First-principles data

| Formula | Symmetry | Method | Result |
|---|---|---|---|
| AlNiAu2 | P4/mmm | DFT (r2SCAN) | Au 5d contribution to N(EF) in states per eV per Au atom 0.12; Ni 3d contribution to N(EF) in states per eV per Ni atom 0.86; Al 3p contribution to N(EF) in states per eV per Al atom 0.44 |
| AuHf2B2 | Cmmm | DFT (r2SCAN) | Hf 5d contribution to N(EF) in states per eV per Hf atom 0.61; Au 5d contribution to N(EF) in states per eV per Au atom 0.14; B 2p contribution to N(EF) in states per eV per B atom 0.12 |
| Ga2Zn2ScSr | P-3m1 | DFT (r2SCAN) | Sr 4d contribution to N(EF) in states per eV per Sr atom 0.53; Sc 3d contribution to N(EF) in states per eV per Sc atom 0.59; Zn 3d contribution to N(EF) in states per eV per Zn atom 0.016; Ga 4s contribution to N(EF) in states per eV per Ga atom 0.015; Ga 4p contribution to N(EF) in states per eV per Ga atom 0.42 |
| BiZrGe2O8 | I-4m2 | DFT (r2SCAN) | Bi 6s contribution to N(EF) in states per eV per Bi atom 0.62; Bi 6p contribution to N(EF) in states per eV per Bi atom 0.015; Zr 4d contribution to N(EF) in states per eV per Zr atom 0.015; Ge 4s contribution to N(EF) in states per eV per Ge atom 0.006; Ge 4p contribution to N(EF) in states per eV per Ge atom 0.012; O 2p contribution to N(EF) in states per eV per O atom 0.19 |
| CrZrSi | Pnma | DFT (r2SCAN) | Zr 4d contribution to N(EF) in states per eV per Zr atom 0.75; Cr 3d contribution to N(EF) in states per eV per Cr atom 0.67; Si 3p contribution to N(EF) in states per eV per Si atom 0.18 |
| Ag4Ca | I4/m | DFT (r2SCAN) | Ca 3d contribution to N(EF) in states per eV per Ca atom 0.48; Ag 4d contribution to N(EF) in states per eV per Ag atom 0.029 |
| 3R-NbSe2 | R3m | r2SCAN+rVV10 | Nb 4d contribution to N(EF) in states per eV per Nb atom 0.82; Se 4p contribution to N(EF) in states per eV per Se atom 0.10 |
| SnPt12Mn3 | P4/mmm | DFT (r2SCAN) | Mn 3d contribution to N(EF) in states per eV per Mn atom 0.20; Pt 5d contribution to N(EF) in states per eV per Pt atom 0.75; Sn 5s contribution to N(EF) in states per eV per Sn atom 0.083; Sn 5p contribution to N(EF) in states per eV per Sn atom 0.12 |
| AlGaFe | Pmmm | DFT (r2SCAN) | Fe 3d contribution to N(EF) in states per eV per Fe atom 0.16; Ga 4s contribution to N(EF) in states per eV per Ga atom 0.005; Ga 4p contribution to N(EF) in states per eV per Ga atom 0.039; Al 3p contribution to N(EF) in states per eV per Al atom 0.038 |
| Zn2CuRu | Fm-3m | DFT (r2SCAN) | Ru 4d contribution to N(EF) in states per eV per Ru atom 0.58; Cu 3d contribution to N(EF) in states per eV per Cu atom 0.040; Zn 3d contribution to N(EF) in states per eV per Zn atom 0.014 |
| La2PI2 | P-3m1 | r2SCAN+rVV10 | La 5d contribution to N(EF) in states per eV per La atom 0.70; La 4f contribution to N(EF) in states per eV per La atom 0.085; P 3p contribution to N(EF) in states per eV per P atom 0.046; I 5p contribution to N(EF) in states per eV per I atom 0.047 |
| BiFe4Sb12 | Im-3 | DFT (r2SCAN) | Fe 3d contribution to N(EF) in states per eV per Fe atom 0.45; Bi 6s contribution to N(EF) in states per eV per Bi atom 0.011; Bi 6p contribution to N(EF) in states per eV per Bi atom 0.81; Sb 5s contribution to N(EF) in states per eV per Sb atom 0.019; Sb 5p contribution to N(EF) in states per eV per Sb atom 0.16 |
| RhLa2Se | Cmcm | r2SCAN+rVV10 | La 5d contribution to N(EF) in states per eV per La atom 0.99; La 4f contribution to N(EF) in states per eV per La atom 0.11; Rh 4d contribution to N(EF) in states per eV per Rh atom 0.32; Se 4p contribution to N(EF) in states per eV per Se atom 0.077 |
| TiHf3Sb2As2 | P3m1 | DFT (r2SCAN) | Hf 5d contribution to N(EF) in states per eV per Hf atom 0.46; Ti 3d contribution to N(EF) in states per eV per Ti atom 0.73; Sb 5s contribution to N(EF) in states per eV per Sb atom 0.005; Sb 5p contribution to N(EF) in states per eV per Sb atom 0.040; As 4s contribution to N(EF) in states per eV per As atom 0.001; As 4p contribution to N(EF) in states per eV per As atom 0.025 |
| PuLa2Ba3Te6 | C2/m | r2SCAN+rVV10 | Ba 5d contribution to N(EF) in states per eV per Ba atom 0.48; La 5d contribution to N(EF) in states per eV per La atom 1.04; La 4f contribution to N(EF) in states per eV per La atom 0.15; Pu 6d contribution to N(EF) in states per eV per Pu atom 0.44; Pu 5f contribution to N(EF) in states per eV per Pu atom 1.35; Te 5s contribution to N(EF) in states per eV per Te atom 0.002 |
| Zn4Au5Ti | Pmmm | DFT (r2SCAN) | Ti 3d contribution to N(EF) in states per eV per Ti atom 1.21; Au 5d contribution to N(EF) in states per eV per Au atom 0.074; Zn 3d contribution to N(EF) in states per eV per Zn atom 0.005 |
| Sc4In5Ga2 | P2/m | DFT (r2SCAN) | Sc 3d contribution to N(EF) in states per eV per Sc atom 0.87; In 5s contribution to N(EF) in states per eV per In atom 0.030; In 5p contribution to N(EF) in states per eV per In atom 0.27; Ga 4s contribution to N(EF) in states per eV per Ga atom 0.022; Ga 4p contribution to N(EF) in states per eV per Ga atom 0.19 |
| Ga5PtNp | P4/mmm | DFT (r2SCAN) | Np 6d contribution to N(EF) in states per eV per Np atom 0.28; Np 5f contribution to N(EF) in states per eV per Np atom 1.08; Pt 5d contribution to N(EF) in states per eV per Pt atom 0.12; Ga 4s contribution to N(EF) in states per eV per Ga atom 0.043; Ga 4p contribution to N(EF) in states per eV per Ga atom 0.17 |
| Sn2IrZr6 | P-62m | DFT (r2SCAN) | Zr 4d contribution to N(EF) in states per eV per Zr atom 1.08; Ir 5d contribution to N(EF) in states per eV per Ir atom 0.39; Sn 5s contribution to N(EF) in states per eV per Sn atom 0.011; Sn 5p contribution to N(EF) in states per eV per Sn atom 0.23 |
| Bi2PtCa3 | Pnma | r2SCAN+rVV10 | Ca 3d contribution to N(EF) in states per eV per Ca atom 0.019; Pt 5d contribution to N(EF) in states per eV per Pt atom 0.036; Bi 6s contribution to N(EF) in states per eV per Bi atom 0.00; Bi 6p contribution to N(EF) in states per eV per Bi atom 0.042 |
| Hf6MnIn2 | P-62m | DFT (r2SCAN) | Hf 5d contribution to N(EF) in states per eV per Hf atom 0.70; Mn 3d contribution to N(EF) in states per eV per Mn atom 0.41; In 5s contribution to N(EF) in states per eV per In atom 0.014; In 5p contribution to N(EF) in states per eV per In atom 0.21 |
| Au2LaAs2 | I4/mmm | DFT (r2SCAN) | La 5d contribution to N(EF) in states per eV per La atom 0.46; La 4f contribution to N(EF) in states per eV per La atom 0.16; Au 5d contribution to N(EF) in states per eV per Au atom 0.13; As 4s contribution to N(EF) in states per eV per As atom 0.035; As 4p contribution to N(EF) in states per eV per As atom 0.44 |
| RhRuY4 | I41/amd | DFT (r2SCAN) | Y 4d contribution to N(EF) in states per eV per Y atom 0.64; Ru 4d contribution to N(EF) in states per eV per Ru atom 0.20; Rh 4d contribution to N(EF) in states per eV per Rh atom 0.095 |
| InTi4Sb | C2/m | DFT (r2SCAN) | Ti 3d contribution to N(EF) in states per eV per Ti atom 1.07; In 5s contribution to N(EF) in states per eV per In atom 0.035; In 5p contribution to N(EF) in states per eV per In atom 0.17; Sb 5s contribution to N(EF) in states per eV per Sb atom 0.028; Sb 5p contribution to N(EF) in states per eV per Sb atom 0.080 |